Computed values

We ran r2SCAN+rVV10 on indium(III) telluride [#9] and found that its enthalpy of formation is -0.42 eV atom⁻¹. When In2Te3 (ZnS type, F-43m) is measured, the formation enthalpy is -199 kJ/mol (298 K).
When SrHf₄N₆ [#63] is calculated with r2SCAN meta-GGA, the enthalpy of formation is -1.84 eV atom⁻¹.
We ran r2SCAN meta-GGA on CaAg₂Au [#139] and found that its enthalpy of formation is -0.34 eV atom⁻¹.
When HfIn [#123] is calculated with r2SCAN meta-GGA, the enthalpy of formation is -0.26 eV atom⁻¹.